Simulation summary

[r2SCAN meta-GGA] Al3Sc3Si2Zn (P-62m, no. 189): V/N = 17.1 Å³ per atom
[AM05] Ni2PdSn (P4/mmm, no. 123): V/N = 13.7 Å³ per atom
[GGA-PBEsol] AgIn2Sc (Fm-3m, no. 225) (remark: without LO-TO splitting): maximum zone-center phonon frequency (no LO-TO splitting) = 193 1/cm
[DD-PBE0] In2O3 (P63/mmc, no. 194): theoretical minimum direct band gap = 3.120 eV; vs experiment: In2O3 (Ia-3): band gap 2.6 eV
[GGA-PBEsol] MgBeSi2As4 (I-4): elastic-constant Debye temperature T_D = 379.4 K
[r2SCAN meta-GGA] Bi2SnZn (I-42d, no. 122): formation energy from the elements = 0.05 eV atom⁻¹
[HSE06 hybrid DFT] Ge2TiV2W (P4mm, no. 99) (remark: without LO-TO splitting): maximum zone-center phonon frequency (no LO-TO splitting) = 340 1/cm
[HSE06 hybrid DFT] CoFeSiTi (F-43m, no. 216) (remark: doubtful): maximum site-projected spin moment = 0.960 μB
[GGA-PBEsol] Be2LiNaP2 (P-3m1, no. 164): hole effective mass m_h* harmonically averaged over directions = 0.448 m_e, polycrystalline shear modulus in the Voigt-Reuss-Hill approximation = 42.86 GPa, polycrystalline Young's modulus (Hill) = 102.1 GPa, c11 = 198.3 GPa, c12 = 45.41 GPa
[DFT-LDA] NiAs-type CrS, lattice parameters set to NbS values: net magnetic moment μ = 1.25 μB per atom
[HISS+SOC] Li2LuBiTe4 (P2/m): theoretical E_g = 1.34 eV
[HSE06 hybrid DFT] Ag3SeF2 (Immm): V/N = 17.2 Å³ per atom
[HISS+SOC] NScZr (P-6m2, no. 187): V/N = 15.8 Å³ per atom
[GGA-PBEsol] Ga2MgS2Te2 (C2, no. 5): static ε_r = 10.8
[SevenNet-l3i5 (machine-learned potential)] BiCdEuK2Sb (I212121, no. 24): bulk modulus B_0 = 17 GPa
[WC] D019 Co3W (P63/mmc, no. 194): density of states within about 0.2 eV of the Fermi energy = 0.735 states/eV per atom, spin polarization ratio near the Fermi energy = -4.36 %, maximum site-projected spin moment = 0.353 μB
[r2SCAN meta-GGA] Pb2Se3Zn (Cc, no. 9): wavenumber of the lowest-lying optical phonon at the Brillouin zone centre (negative if imaginary) = 26.76 1/cm
[HSE06 hybrid DFT] Nb3Au2 (I4/mmm), +2.4% biaxial strain in the (001) plane (remark: without LO-TO splitting): maximum zone-center phonon frequency (no LO-TO splitting) = 252 1/cm
[r2SCAN meta-GGA] BeS2Se2Zn3 (Cmm2, no. 35), -1% isotropic strain within the (001) plane: wavenumber of the lowest-lying optical phonon at the Brillouin zone centre (negative if imaginary) = 82.26 1/cm, average ε_∞ = 5.750, long-wavelength refractive index n_∞ averaged over polarisation directions = 2.398
[CAM-B3LYP] Pb3SSe3Sn (R3m, no. 160): theoretical E_g = 2.45 eV
[DFT-LDA] VMnGa (I4mm) (remark: without LO-TO splitting): maximum zone-center phonon frequency (no LO-TO splitting) = 355 1/cm
[r2SCAN meta-GGA] CdPb4STe4 (R-3m, no. 166), +2% [1-100] uniaxial strain (remark: without LO-TO splitting): maximum zone-center phonon frequency (no LO-TO splitting) = 188 1/cm
[rVV10] Br (P21/c, no. 14): wavenumber of the lowest-lying optical phonon at the Brillouin zone centre (negative if imaginary) = -25.70 1/cm
[HSE06 hybrid DFT] Au2CdZn (P4/mmm, no. 123): V/N = 17.5 Å³ per atom
[GGA-PBEsol] MgTaIr2 (P4/mmm): wavenumber of the lowest-lying optical phonon at the Brillouin zone centre (negative if imaginary) = 88.87 1/cm
[HSE06 hybrid DFT] AsI6Li2Tl (R-3, no. 148): c13 = 5.64 GPa, c33 = 14.19 GPa, c44 = 5.13 GPa, Poisson's ratio (Hill) = 0.252, longitudinal wave velocity of the polycrystalline aggregate = 2.111 km s⁻¹, transverse elastic wave velocity in the polycrystal = 1.216 km s⁻¹
[HSE06 hybrid DFT] AuCuZr2 (Pmm2, no. 25) (remark: doubtful: it includes the strain energy of another functional's geometry): formation energy from the elements = -0.26 eV atom⁻¹
[r2SCAN-L] Al4ScZr (F-43m, no. 216): formation energy from the elements = -0.57 eV atom⁻¹
[PET-OMAD-S (machine-learned potential)] Ga3PBi2 (P3m1): V/N = 27.5 Å³ per atom
[GGA-PBEsol] Al2GaSb3 (I-4m2, no. 119): theoretical E_g = 0.68 eV
[PET-MAD-S 1.6 (machine-learned potential)] Cd2Hg2S3Te (Pm, no. 6): bulk modulus B_0 = 51 GPa
[r2SCAN meta-GGA] Al2As3Ga4P3 (P-4m2, no. 115), +1.5% [100] uniaxial strain: E(ε) − E(0) = 1.956 meV atom⁻¹, uniaxial tensile stress (negative in compression) = 1.925 GPa